## the aqueous cleavage of the Ga-N bond of GaCl2(H2O)-NH2 (a cluster model of GaN) by HF, 3 further explicit waters, etchant at 1 mol/L, a path on which the metal first binds the new group
ωB97M-V/C-PCM//B3LYP-D4 results
remark: this method missed its lab check; includes the metal's uptake of water; the metal may hold too few waters
Gibbs energy with respect to the infinitely separated reactants of the intermediate with the bond intact and a new group other than water coordinated to the metal at 25 °C: -11.1 kJ mol⁻¹
free energy of the second transition state (Ga–N bond breaking and hydrogen transfer) with respect to the isolated reactants at 25 °C: 36.5 kJ mol⁻¹